YCuSn [P6_3mc] by PBEsol => DOS near EF (about ±0.2 eV) 0.163 states/eV per atom
ScInO [R-3m] by PBEsol => DOS near EF (about ±0.2 eV) 0.355 states/eV per atom, polarization-averaged intraband plasma energy 4.536 eV, free-carrier plasma energy in the ab plane 5.407 eV, unscreened plasma frequency along c 1.803 eV, ⟨ρλ⟩ (orientational average) 16.82 10⁻¹⁶ Ω m², ab-plane ρ × λ 13.06 10⁻¹⁶ Ω m²
WPt2 [I4/mmm] by SCAN (remark: doubtful: the average over energy may be far from the value at the Fermi level itself, and can even change the other way) => DOS near EF (about ±0.2 eV) 0.392 states/eV per atom
ZrAuAl2 [P4/mmm] by optB88-vdW => DOS near EF (about ±0.2 eV) 0.415 states/eV per atom, average Fermi velocity 5.911 10⁵ m/s
AlBNP [Pmm2], +2.4% uniaxial strain along [001], other dimensions held by PBEsol => DOS near EF (about ±0.2 eV) 0.190 states/eV per atom, average Fermi velocity 7.879 10⁵ m/s, polarization-averaged intraband plasma energy 5.548 eV, ⟨ρλ⟩ (orientational average) 14.29 10⁻¹⁶ Ω m²
Sc2InC [R3m] by HSE06 => DOS near EF (about ±0.2 eV) 0.278 states/eV per atom, average Fermi velocity 5.001 10⁵ m/s
YRuAl2 [Cmcm] by PBEsol => DOS near EF (about ±0.2 eV) 0.645 states/eV per atom, GH 34.33 GPa, Young's modulus (Voigt–Reuss–Hill average) 92.12 GPa, VRH Poisson's ratio 0.342, polycrystalline longitudinal elastic wave velocity vl 5.095 km s⁻¹, isotropic aggregate VS 2.498 km s⁻¹
WNi2 [P6/mmm] by r2SCAN => DOS near EF (about ±0.2 eV) 0.739 states/eV per atom, average Fermi velocity 4.431 10⁵ m/s, GH 103.6 GPa, Young's modulus (Voigt–Reuss–Hill average) 276.2 GPa, C11 447.5 GPa, C12 224.2 GPa